Calculated properties

| crystal | symmetry | case | method | remark | result |
|---|---|---|---|---|---|
| ordered In₀.₅Al₀.₅S | Pnma | - | PET-OMat-S (machine-learned potential) | - | Hill-averaged shear modulus GH 10.81 GPa; VRH-averaged elastic modulus E 26.24 GPa; polycrystalline Poisson's ratio ν (Hill average) 0.213; polycrystalline longitudinal sound velocity 2.961 km s⁻¹; transverse sound velocity vt of the polycrystalline aggregate 1.788 km s⁻¹; Debye temperature from elastic constants 200.5 K |
| Cr₅S₄ (chromium sulfide) | I4/m | - | DFT (PBEsol) | not the ground state | formation enthalpy -0.59 eV per atom |
| HfZrSnSe₆ (hafnium zirconium tin selenide) | P312 | -1.5% biaxial strain in the (0001) plane, other dimensions held | PET-OMat-S+D3(BJ) (machine-learned potential) | - | strain energy 4.698 meV/atom; mean in-plane stress σ∥ (positive = tensile) -2.077 GPa |
| Mg₂AgInSe₄ (magnesium silver indium selenide) | I4̄2m | +0.75% biaxial strain in the (100) plane | DFT (r2SCAN) | - | computed minimum direct band gap 1.648 eV |
| TaRu₂Co intermetallic | P4/mmm | - | DFT (PBEsol) | - | formation enthalpy -0.20 eV per atom |
| BaCF | C2/m | +2.4% biaxial strain in the (001) plane | DD-RSH-CAM | - | computed energy band gap 6.55 eV |
| NiAgAl | Cmcm | - | DFT (r2SCAN) | doubtful: it relaxed to a cell whose proportions differ from the given one's by over 8% | Debye temperature from elastic constants 314.6 K |
| Al1 As1 B5 P5 | Pm | - | hybrid DFT (HSE06) | - | formation enthalpy -0.27 eV per atom |
| LaNb₂Al₄ intermetallic | I4/mmm | - | hybrid DFT (HSE06) | - | softest optical mode frequency at q = 0 (negative if unstable) 121.9 1/cm |
| VPd₂Au intermetallic | P4/mmm | - | DFT (PBEsol) | - | V/N 14.7 Å3/atom |
| As3 Ga2 In4 P3 | P3m1 | - | r2SCAN+rVV10 | - | conduction-band effective mass 0.05 m_0 |
| Cd1 Pb1 S1 Te1 | P3m1 | - | vdW-DF3-opt2 | - | conduction-band effective mass 0.37 m_0 |